DFT results

We ran rev-vdW-DF2 on C2H4 adsorbed on Rh(100) and found that its nearest surface Rh distance from adsorbate C is 2.13 Å, its d(C–H) in the adsorbate is 1.10 Å and its intramolecular C–C bond length of the adsorbed species is 1.46 Å.